| Crystal | Symmetry | Case | Theory | Result |
|---|---|---|---|---|
| orthorhombic Ca$_{2}$Ir$_{2}$Ni(100) surface | Immm | 4.3 Å film | r2SCAN meta-GGA | mean distance to the closest neighbouring atom 2.579 Å; separation of the film's two opposite outermost atomic planes 3.350 Å; shortest interatomic distance 2.336 Å |
| orthorhombic Ag$_{2}$Ca$_{3}$Zn | Cmmm | - | DFT (PBEsol) | heat of formation -0.3 eV per atom |
| wurtzite MgS | P6$_{3}$mc | - | TASK | calculated E$_{gap}$ 6.0 eV |
| tetragonal Pd$_{12}$ScZr$_{3}$ | P4/mmm | indium substitutional on palladium (In$_{Pd}$) (site 4 of 5), 1 in 24 | r2SCAN+rVV10 | energy of substitution 1.7 eV |